BaIr2In5 (Immm), (100) surface, 10.9 Å film by DFT (PBEsol) -> density of states within about 0.2 eV of the Fermi level 0.534 states/eV per atom
cubic TaW (Fd-3m, No. 227), (311) slab, 5.8 Å film by HSE06 hybrid DFT -> density of states within about 0.2 eV of the Fermi level 0.737 states/eV per atom
Pt2Pd3Zn2 (C2/m), (100) surface, 8.7 Å film by mBEEF -> density of states within about 0.2 eV of the Fermi level 0.808 states/eV per atom
cubic Ca$_2$AuGa (Fm-3m, No. 225), (110) slab, 10.2 Å film by r2SCAN meta-GGA (remark: doubtful) -> density of states within about 0.2 eV of the Fermi level 0.637 states/eV per atom
tetragonal HfTiMoCu (P4mm, No. 99), (110) slab, 9.1 Å film by DFT (PBEsol) -> density of states within about 0.2 eV of the Fermi level 0.959 states/eV per atom
MgYScAl (F-43m), (110) surface, 5.0 Å film by DFT-LDA -> density of states within about 0.2 eV of the Fermi level 1.785 states/eV per atom
hexagonal YHg$_3$ (P6$_3$/mmc, No. 194), (0001) slab, 9.7 Å film by DFT (PBEsol) (remark: doubtful) -> density of states within about 0.2 eV of the Fermi level 0.724 states/eV per atom
TaW2Mo8 (C2/m), (001) surface, 11.9 Å film by r2SCAN meta-GGA -> density of states within about 0.2 eV of the Fermi level 0.626 states/eV per atom
tetragonal Ca$_4$Sn$_2$N (I4$_1$/amd, No. 141), (001) slab, 7.2 Å film by HSE06 hybrid DFT (remark: doubtful) -> density of states within about 0.2 eV of the Fermi level 0.549 states/eV per atom
Nb2VAu (P4/mmm), (110) surface, 11.4 Å film by r2SCAN+SOC (remark: doubtful) -> density of states within about 0.2 eV of the Fermi level 0.856 states/eV per atom
hexagonal MgZrAl (P-62m, No. 189), (10-10) slab, 13.6 Å film by HSE06 hybrid DFT -> density of states within about 0.2 eV of the Fermi level 0.665 states/eV per atom
tetragonal ordered Hf$_{0.8}$Ti$_{0.2}$N (I4/m, No. 87) by MS-B86bl -> density of states within about 0.2 eV of the Fermi level 0.358 states/eV per atom
Ca2Cu3 (P-3m1), (10-10) surface, 10.6 Å film by HSE06 hybrid DFT (remark: doubtful) -> density of states within about 0.2 eV of the Fermi level 0.471 states/eV per atom
SrIrNiSb$_2$, (100) surface slab, about 11 Å thick (on the ordered crystal's own axes), with Ru for the outermost Ir by TM -> density of states within about 0.2 eV of the Fermi level 0.710 states/eV per atom
monoclinic Si$_3$CSn$_2$ (Cm, No. 8) by optB88-vdW -> density of states within about 0.2 eV of the Fermi level 0.048 states/eV per atom
orthorhombic BaCuSn$_2$ (Cmcm, No. 63), (001) slab, 6.9 Å film by vdW-DF-C09 -> density of states within about 0.2 eV of the Fermi level 0.814 states/eV per atom
tetragonal Mg$_4$YPt$_2$ (P4$_2$/mnm, No. 136), (001) slab, 6.7 Å film by r2SCAN meta-GGA (remark: doubtful) -> density of states within about 0.2 eV of the Fermi level 0.550 states/eV per atom
rhombohedral ScCu$_4$P$_2$ (R-3m, No. 166), (11-20) slab, 7.8 Å film by DFT-LDA -> density of states within about 0.2 eV of the Fermi level 0.232 states/eV per atom
TaAs2 (I4/mmm), (110) surface, 9.6 Å film by r2SCAN meta-GGA -> density of states within about 0.2 eV of the Fermi level 0.314 states/eV per atom
tetragonal Co$_2$AgCu (I4/mmm, No. 139), (100) slab, 5.3 Å film by vdW-DF (remark: doubtful) -> density of states within about 0.2 eV of the Fermi level 1.251 states/eV per atom, spin polarisation near the Fermi level -74.23 %
orthorhombic Y$_2$Ni$_3$ (Cmce, No. 64), (110) slab, 8.8 Å film by HSE12s -> density of states within about 0.2 eV of the Fermi level 0.587 states/eV per atom
trigonal HfZr$_3$Sb$_2$P$_2$ (P3m1, No. 156), (11-20) slab, 5.7 Å film by DFT (PBEsol) -> density of states within about 0.2 eV of the Fermi level 0.312 states/eV per atom
tetragonal LaRuNiGa$_2$ (P4/nmm, No. 129), (100) slab, 8.7 Å film by r2SCAN+rVV10 (remark: doubtful) -> density of states within about 0.2 eV of the Fermi level 0.525 states/eV per atom
triclinic LaNiCu$_2$ (P-1, No. 2), (001) slab, 18.0 Å film by DFT (PBEsol) -> density of states within about 0.2 eV of the Fermi level 0.603 states/eV per atom